Computed values

r²SCAN run on hafnium zirconium nitride (Hf3Zr6N) (space group #36) finished: bulk modulus B = 111 GPa
r²SCAN run on Ruddlesden–Popper NaNdTiO4 (space group #129) finished: bulk modulus B = 126 GPa
GGA-PBEsol run on yttrium copper antimonide (Y12Cu5Sb) (space group #71) finished: bulk modulus B = 59 GPa
r²SCAN run on yttrium molybdenum oxide (Y6MoO12) (space group #148) finished: bulk modulus B = 155 GPa
r²SCAN+rVV10 run on CsHgScTe3 (space group Cmcm) finished: bulk modulus B = 24 GPa
r²SCAN run on zirconium iridium germanide (ZrIrGe) (space group #62) finished: bulk modulus B = 200 GPa
r²SCAN run on GdTh5 (space group Cmmm) finished: bulk modulus B = 51 GPa
r²SCAN run on vanadium nitride (V32N3) (space group #10) finished: bulk modulus B = 208 GPa
r²SCAN+rVV10 run on In2SnSe (space group I-42d) finished: bulk modulus B = 43 GPa
r²SCAN run on HfN (space group P63/mmc) finished: bulk modulus B = 274 GPa [measured: HfN (rock salt, Fm-3m): bulk modulus = 306 GPa (from single-crystal elastic constants)]
r²SCAN+rVV10 run on Sc5SbAs2 (space group #62) finished: bulk modulus B = 85 GPa
r²SCAN run on ZrIrSi (space group Pnma) finished: bulk modulus B = 216 GPa